DFT results

compound; system; theory; remark; result
w-GaN:Sc with Sc at 33.3% of cation sites; (0001) epitaxial film, 0% biaxial strain, alloy modeled by one Ga₃₂Sc₁₆N₄₈ SQS; r2SCAN+rVV10; not checked against measurements; "unit-cell edge length a 3.299 Å; c-axis lattice parameter 5.190 Å"
ZrO₂:Ti (Pca2₁, Ti on 25% of cation sites); fully relaxed Zr₂₄Ti₈O₆₄ supercell, one special quasi-random structure; LDA; not checked against measurements; "unit-cell edge length a 5.155 Å; lattice parameter b 4.927 Å; c-axis lattice parameter 4.963 Å"
Ca/Si co-substituted GaN in the layered hexagonal phase, kept flat, with cation-site fractions of 25% and 25%, respectively; fully relaxed Ga₂₄Ca₁₂Si₁₂N₄₈ supercell, one special quasi-random structure; r²SCAN; not checked against measurements; "unit-cell edge length a 3.392 Å; c-axis lattice parameter 4.925 Å"
layered hexagonal (held flat) GaN with B on 16.7% of the cation sites; clamped to the wurtzite phase's (0001) plane at -1% biaxial strain, one quasi-random Ga40B8N48 cell; GGA-PBEsol; not checked against measurements; "unit-cell edge length a 3.043 Å; c-axis lattice parameter 5.517 Å"